Compound  Symmetry  System  Functional  Remark  N(E) within ~0.4 eV of EF [states/eV per atom]
SbS  Cm  -  HSE06+D3(BJ)  doubtful  0.065
Sn5Ge5Si2  Pm  aluminum on the germanium site (next to 2 Ge and 2 Sn), 1 out of 10  HSE12s  -  0.147
Ir3Sc5  P-1  -  r²SCAN+SOC  -  0.651
V3ScB8  P6/mmm  neutral vacant boron site (site 1 of 2), supercell size: 48 atoms  HISS  -  0.236